DFT results

[VO2(C3H4O4)(H2O)3]⁺ dissolved in water, distorted octahedral, singlet, ligand bound by 1 carboxyl O, protonated at carboxyl O ×2; ligand, in any protonation state: malonate by B3LYP-D4/C-PCM with no outer waters → highest harmonic wavenumber 3829 cm-1
gaseous SiF2ClI⁺, doublet, cation of: chlorodifluoroiodosilane by ωB97X-D3(BJ) → F-Si-I angle 104 degrees